Compound; Symmetry; System; Method; Remark; Result
bare TiN(100) surface; -; ordered monolayer of the phosphonic acid C18H39O3P (R-PO(OH)2 → RPO3* + H2, R = octadecyl), 4.48 molecules per nm², 2 per cell; rev-vdW-DF2; "this kind of calculation missed its lab check; includes a rearrangement of the surface"; monolayer height, measured from the uncoated surface's highest atom to the molecules' highest atom with H omitted 21.3 Å
scission of surface-bound Al(CH3)ClF into surface-bound AlClF and CH3 on the Al/Rh termination of RhAl(110); -; -; RPBE//rev-vdW-DF2; -; "activation barrier relative to the adsorbed reactant 0.34 eV; transition-state energy relative to the gas-phase reactant -0.65 eV"
amorphous HfO2 surface at a coverage of 6.7 OH per nm²; -; "surface Hf atom (bonded to 6 O, and to O of the adsorbate; 3.2 Å below the adsorbate-free surface's top heavy atom) beside intact adsorbed acetic acid, coverage 0.84 per nm²"; PBEsol ΔSCF on r²SCAN+rVV10 geometries; "its lab check passed, but had no case like this; one small patch, and a learned potential made the glass; its calibration, in a metal, may not carry over; less sure for a transition metal in a compound"; binding energy E_b of the hafnium 4f7/2 level with respect to the vacuum level of the surface without adsorbates (calibrated to one measured line) 20.55 eV
NH2 adsorbed on an aluminum-terminated γ-TiAl(110) slab; -; -; rev-vdW-DF2; this method missed its lab check; E_f (vs. NH3(g), H2(g)) -1.01 eV
AlCl* dissociation to Al* and Cl* on the Cu(111) surface; -; -; harmonic transition-state theory on optB88-vdW//rev-vdW-DF2; the same calculation in rev-vdW-DF2 missed its lab check on barriers; "log10(k_f/s⁻¹) at 200 °C 2.5; log10(k_f/s⁻¹) at 300 °C 4.2; log10(k_f/s⁻¹) at 400 °C 5.5; log10(k_rev/s⁻¹) at 300 °C, per site at unit coverages 12.4; log10 of the reactive uptake coefficient per gas-surface collision at T = 300 °C 0.0"
Ga1 In1 O4 Zn1; #10; vacancy on the O sublattice complexed with a vacancy on the O sublattice (V_{O}–V_{O}), Ga and Zn ordered in rows, charge 0, on the O site with 2 Ga at 1.88 to 2.15 Å and 2 Zn at 1.97 Å, atom: O with 2 Ga at 1.92 to 1.95 Å and 2 Zn at 2.03 to 2.25 Å, 2.6 Å from the defect; r²SCAN ΔSCF; such values missed their lab check; "O 1s XPS chemical shift vs. the equivalent site in the defect-free crystal -0.17 eV; O 1s BE shift referenced to the mean over O sites in the pristine host 0.10 eV; initial-state contribution to the O 1s core-level shift relative to the same site in the perfect crystal 0.15 eV; final-state contribution to the O 1s core-level shift relative to the same site in the perfect crystal -0.32 eV"
Si-F bond scission by H3PO4 in the halogen-etched Si model cluster Si(SiH3)3-F in water; -; 3 further explicit waters, etchant at 1 mol/L, associative path; r²SCAN-D4/SMD//B3LYP-D4; "this method missed its lab check; in ωB97M-V/SMD it lies below a neighboring minimum, so is no barrier from that side"; relative Gibbs energy of TS1 (Si-O bond forming and H transfer, 25 °C, separated reactants taken as zero) 43.3 kJ/mol
MoCl5_ad on the Si termination of tetragonal MoSi2(112) already bearing H adatoms at an areal density of 7.3 nm⁻²; -; 1.24 nm² cell; rev-vdW-DF2; "this method missed its lab check on clean surfaces; the layer rearranges into a higher form than its reference, and a lower one may exist; it may split as it lands"; adsorption energy, with more negative values meaning stronger binding -2.40 eV
zinc-blende Si0.5Ge0.5; #216; substitutional Y on the Si site (Y_{Si}), an ordered alloy, charge +1, atom: Ge with 4 Si at 2.39 to 2.43 Å, 3.8 Å from the defect; PBEsol ΔSCF on r²SCAN geometries; "such values missed their lab check; one k-point can split like atoms by about 0.3 eV"; ΔBE(Ge 2p) vs. defect-free bulk 0.40 eV
SiHCl2 adsorbed on a silicon-terminated C54 TiSi2(111) surface already carrying 4.4 CH3CH(CH3)O per square nanometer; -; 1.36 nm² cell; optB88-vdW//rev-vdW-DF2; "the same calculation in rev-vdW-DF2 missed its lab check on clean surfaces; the surface itself rearranges; the layer rearranges into a higher form than its reference, and a lower one may exist; an adsorbed state may be short-lived; the layer has a lower arrangement that the search missed; the search may have missed a lower arrangement of the layer"; "E_form (ref. HCl(g), SiH4(g), H2(g)) -1.18 eV; shift in adsorption energy vs. the clean surface (positive if weaker) 1.16 eV"
amorphous indium-zinc oxide (1:3 In:Zn); -; "O atom (bonded to 1 In and 3 Zn; to 1 In and 4 Zn without the defect; 3.40 Å from the defect) at an O vacancy holding one H (charge -1; as H on metal; the missing O was bonded to 4 Zn; nearest metals Zn at 1.3 Å, Zn at 1.7 Å, Zn at 1.7 Å, Zn at 2.8 Å and In at 3.3 Å)"; r²SCAN; "not checked against measurements; a learned potential made the glass; it may ionize in a larger cell; metals trap two of the electrons, and in HSE06 such forms are almost never as stable as charge +1; includes a lasting rearrangement of the glass; without the cell's charged background, about 0.2 eV higher per unit of positive charge; with the core hole its sign may differ"; "O 1s XPS binding energy shift (initial-state approximation) referenced to the mean of all O sites in the defect-free film -0.10 eV; initial-state chemical shift of the O 1s XPS binding energy from the same atom's defect-free value -0.45 eV"
corundum (Al2O3); -; substitutional P on the O site (P_{O}); r²SCAN; -; "d_NN(P–Al) at q = -1 2.08 Å; off-center distance of the P dopant, charge state -1 0.13 Å"
BO/Ir(111) adsorption system; -; -; rev-vdW-DF2; -; "Bader net charge Q_ads -0.07 e; Δφ on adsorption at 1.03 nm² per adsorbate 0.75 eV; highest-frequency harmonic mode of the adsorbate 1632 1/cm"
(0001) graphite surface; -; one impact of a neutral 14 eV Ar atom, incident at 45° from the normal, on a line that passes 1.47 Å from C at the top and 0.92 Å from C at the top, slab at 0 K, depths below the host's highest atom, negative above it; r²SCAN molecular dynamics; one trajectory, not a mean; "instantaneous penetration depth of the projectile at 58.3 fs -1.79 Å; instantaneous penetration depth of the projectile at 70.5 fs -2.09 Å; instantaneous penetration depth of the projectile at 82.5 fs -2.42 Å; instantaneous penetration depth of the projectile at 94.5 fs -2.76 Å; instantaneous penetration depth of the projectile at 106.4 fs -3.10 Å"
C1 N1 Ti2; #141; vacancy-mediated Mo diffusion on the Ti sublattice, an ordered alloy; optB86b-vdW on r²SCAN geometries; not checked against measurements; impurity–vacancy binding energy (positive if attractive) 0.35 eV
acetylacetone (enol) adsorbed on hydroxylated monoclinic ZrO2(-111), with 4.5 bridging OH per nm²; -; coverage 0.75 per nm², reacted: split into C5H7O2 (on Zr) and H (on O), 1 O-H bond opened; r²SCAN+rVV10; "not checked against measurements; other products may be lower"; energy of reactive adsorption from the gas phase, negative for exothermic adsorption -1.79 eV
interstitial O at the metastable form of the coincidence interface of C54 TiSi2(001) with N-terminated TiN(111); -; one solute atom per 1.38 nm², matched at 7:19 surface cells, rotated by 4.2°, TiN strained by -3.1% and -3.6%, with a the shortest axis and c the longest; RPBE; "the same calculation in r2SCAN missed its lab check; an idealized interface, with no sites tried inside the TiN; the clean interface may be only metastable; the fracture surfaces are metastable; the host has moments that may be an artifact; the conductor would break within itself first"; solute-induced change in the work of separation per solute atom in the Rice-Wang model, solute on the TiSi2 side after fracture (negative = embrittling) -2.38 eV
clean (100) surface of silicon with p(2×2) ordering of buckled dimers; -; "C atom (bonded to H and 2 C, and to Si of the surface; one of 2 alike) of intact adsorbed MgCp2, coverage 0.85 per nm²"; r²SCAN ΔSCF on r²SCAN+rVV10 geometries; "its lab check passed, but had no case like this; partly dissociated, with a bond stretched by over 18%"; binding energy E_b of the carbon 1s level with respect to the vacuum level of the surface without adsorbates (calibrated to one measured line) 289.90 eV
the reaction Mo(NH)Cl* → MoCl* + NH* on Mo/N-terminated β-Mo2N(001); -; -; r²SCAN+rVV10//rev-vdW-DF2; the same calculation in rev-vdW-DF2 missed its lab check; activation barrier relative to the adsorbed reactant 1.39 eV
Au/Au(111), single adatom at a B-type step; -; -; transition-state theory on r²SCAN+rVV10; this method missed its lab check on barriers; "k_hop,down per path (T = 25 °C) 8.4e+06 s⁻¹; k_hop,down per path (T = 100 °C) 9.5e+07 s⁻¹; k_hop,down per path (T = 250 °C) 1.5e+09 s⁻¹; k_hop,down per path (T = 400 °C) 7e+09 s⁻¹"
amorphous gallium-zinc oxide (1:1 Ga:Zn); -; O atom (bonded to 1 Ga and 2 Zn at 1.76 to 1.97 Å), defect-free, quenched sample 2; r²SCAN; "such values missed their lab check; a learned potential made the glass"; "C_Q (e²qQ/h) of ¹⁷O 4.35 MHz; quadrupolar asymmetry parameter η_Q 0.41"
ordered In0.75Al0.25As; #215; Mo in an interstitial position (Mo_{i}), an ordered alloy, in the growth that favours it most, with chemical potentials relative to the elements of -0.12 eV for Mo; r²SCAN+rVV10 with HSE06 band edges; "a lower state may be missing; an unsure finite-size correction; not checked against measurements"; "formation energy in the +4 charge state with the Fermi level at the valence band maximum 2.72 eV; formation energy in the +3 charge state with the Fermi level at the valence band maximum 2.27 eV"
H2 adsorbed on Ru(0001) precovered with 1.3 dmpd per nm²; -; 1.59 nm² cell, dmpd: 2,4-dimethylpentadienyl; RPBE//rev-vdW-DF2; "the same calculation in rev-vdW-DF2 missed its lab check on clean surfaces; it may split as it lands; the clean surface's cell may differ in width"; shift in adsorption energy vs. the clean surface (positive if weaker) -0.02 eV
reaction Ru(dmbd)(CO)3(g) + 6 AlH3(N(CH3)3)(g) → RuAl6(s) + dmbd(g) + 6 N(CH3)3(g) + 3 CO(g) + 9 H2(g); -; dmbd: 2,3-dimethylbutadiene; rev-vdW-DF2; this method missed its lab check, putting depositions too far uphill; "electronic energy change of the reaction, ΔE 0.76 eV; free energy of reaction, ΔG_r, at 200 °C and a partial pressure of 1 bar for each gas -6.96 eV; free energy of reaction, ΔG_r, at 300 °C and a partial pressure of 1 bar for each gas -8.44 eV; free energy of reaction, ΔG_r, at 400 °C and a partial pressure of 1 bar for each gas -9.94 eV"
reaction Mo(NH2)2(g) + e⁻ → Mo(NH2)⁻(g) + NH2(g); -; -; B2GP-PLYP-D3(BJ)//ωB97X-D3(BJ); not checked against measurements; reaction threshold energy from thermochemistry at 0 K 3.15 eV
a free-standing (10-10) film of 6 cation layers cut from wurtzite (P63mc) AlN; -; 2×1 cell, with 2 HF taken up on each face per 31 Å² cell; one-shot HSE06 on r²SCAN+rVV10 orbitals and geometries; "this method missed its lab check; sensitive to the arrangement of H; the k-mesh can miss a band edge"; IE from the bulk valence band edge (two-face mean) 9.04 eV
gas-phase abstraction Ni(tmeda)Cl2 + H → Ni(CH3N(CH3)CH2CHN(CH3)CH3)Cl2 + H2; -; tmeda: tetramethylethylenediamine; r²SCAN-D4//ωB97X-D3(BJ); "the same calculation in ωB97M-V missed its lab check on activation energies; spin-contaminated"; H(TS) − H(separated reactants) at 298 K on the doublet (S = 1/2) surface 9.5 kJ/mol
SiO2 on Si0.75Ge0.25(110) strained to Si; -; "Si atom (bonded to 3 O at 1.61 to 1.64 Å and 1 Si at 2.38 Å; 1.1 Å from the defect's centre; 4.1 Å into the amorphous SiO2 from the interface) at an O vacancy (charge 0; 4.7 Å into the amorphous SiO2 from the interface) in a stack"; HSE06 ΔSCF; "atoms' shifts narrowly missed their lab check; one small model of the interface; the frozen core made Si's shifts 12% too large in test molecules"; change in the same atom's Si 2p binding energy on introducing the defect -0.65 eV
β-Si3N4; -; substitutional Mn on the Si site (Mn_{Si}), charge -1, spin 2, about Cs symmetry, nucleus: Mn with 4 N at 1.85 to 1.93 Å, part of the defect and with the most spin; HSE06; "transition-metal guests' couplings missed their lab check; the orbital term is left out, and may be large"; "smallest-magnitude principal value of the ⁵⁵Mn hyperfine tensor -54.0 MHz; ⁵⁵Mn principal hyperfine coupling constant of intermediate magnitude -98.3 MHz; ⁵⁵Mn hyperfine matrix eigenvalue with the largest absolute value -165 MHz; contact hyperfine coupling of manganese-55 arising from core spin polarization -224 MHz"
amorphous mixed oxide of indium, gallium and zinc in the atomic proportions 4:1:1; -; In atom (bonded to 6 O at 2.11 to 2.30 Å), defect-free, quenched sample 2; r²SCAN with semicore states; "such values missed their lab check, which had only other elements; a learned potential made the glass"; ¹¹⁵In nuclear quadrupole coupling constant (C_Q) -149 MHz
first intermediate in the aqueous cleavage of the Si-O bond of Si(OH)2F-OH by H3PO4; -; "3 further explicit waters, etchant at 1 mol/L, associative path; at this point: adduct"; ωB97M-V/SMD//B3LYP-D4; -; "Si(central)–O(leaving) Wiberg index 0.67; partial charge on the central Si from IAO population analysis 1.93 e; IAO charge q(O) of the leaving atom -0.88 e"
the product complex of the gas-phase ligand exchange MoF6 + AlI3 → MoF5I + AlFI2; -; singlet; ωB97M-V//ωB97X-D3(BJ); not checked against measurements; H(298 K) − ΣH(free reactants, 298 K) -65.7 kJ/mol